formula	space group	system	theory	remark	result
InB5P3As3	Cm	under +1.5% shear between [100] and [010]	GFN1-xTB (tight binding)	doubtful: it relaxed to a cell whose proportions differ from the given one's by over 8%	density of electronic states g(E) within roughly 0.4 eV on either side of the Fermi level 0.219 states/eV per atom; E_strain 0.662 meV per atom; shear stress τ 0.958 GPa
Nb2Ni	Fmmm	Fmmm order	optPBE-vdW	-	density of electronic states g(E) within roughly 0.4 eV on either side of the Fermi level 0.901 states/eV per atom
Heusler ZrCo2Al	-	-	HSE06	-	density of electronic states g(E) within roughly 0.4 eV on either side of the Fermi level 0.449 states/eV per atom; spin polarization P close to the Fermi level 8.64 %; maximum local spin moment 1.091 μB
TaAg3Al2	P6_3/mmc	-	r2SCAN	-	density of electronic states g(E) within roughly 0.4 eV on either side of the Fermi level 0.420 states/eV per atom
AgAuAl	Cmcm	-	r2SCAN	-	density of electronic states g(E) within roughly 0.4 eV on either side of the Fermi level 0.231 states/eV per atom; relative energy E_rel (reference: Fmm2 ordering) -17.04 meV per atom
Nb11Mo	Immm	at the lattice parameters of V11Mo	r2SCAN+SOC	-	density of electronic states g(E) within roughly 0.4 eV on either side of the Fermi level 0.855 states/eV per atom
Sc6GeTe4S	C2/m	-	PBEsol	-	density of electronic states g(E) within roughly 0.4 eV on either side of the Fermi level 0.540 states/eV per atom
Rh4Ni3PtGe4	P-43m	-	HSE06	-	density of electronic states g(E) within roughly 0.4 eV on either side of the Fermi level 0.348 states/eV per atom
Sr3Ta2TiO9	P-3m1	-	rev-vdW-DF2	-	density of electronic states g(E) within roughly 0.4 eV on either side of the Fermi level 0.231 states/eV per atom
TaCoTe2	P2_1/c	under an applied pressure of 6 GPa	LDA	-	density of electronic states g(E) within roughly 0.4 eV on either side of the Fermi level 0.732 states/eV per atom
IrSnTe4	P2/m	ordered, space group P2/m, 67% unlike pairs	HSE06	-	density of electronic states g(E) within roughly 0.4 eV on either side of the Fermi level 0.309 states/eV per atom
Co4Pt	I4/m	120° spiral magnetic order	PBEsol	-	density of electronic states g(E) within roughly 0.4 eV on either side of the Fermi level 2.097 states/eV per atom; maximum local spin moment 1.003 μB; relative energy vs. the run started with all spins parallel 177.0 meV per Co atom